{"formula": "amorphous-phase In2O3", "case": "In atom (bonded to 5 O; to 6 O without the defect; 2.20 Å from the defect) at an O vacancy (charge +2; the missing O was bonded to 3 In; nearest metals In at 2.1 Å, In at 2.2 Å, In at 2.4 Å, In at 2.8 Å and In at 3.3 Å)", "xc": "r²SCAN", "remark": "such values missed their lab check, which had only other elements; a learned potential made the glass", "C_Q (e²qQ/h) of ¹¹⁵In [MHz]": -88, "quadrupole asymmetry parameter η": 0.86}
{"formula": "hafnon (hafnium orthosilicate)", "case": "hydrogen-lanthanum pair (H_i–La_Hf), charge -1, spin 1/2, about C1 symmetry, nucleus: Si with 4 O at 1.62 to 1.64 Å, 1.87 Å from the atom with the most spin", "xc": "PBEsol on HSE06 geometries", "remark": "this charge is never the stable one", "spin density integrated over the atom's Voronoi cell [electrons]": 0.005}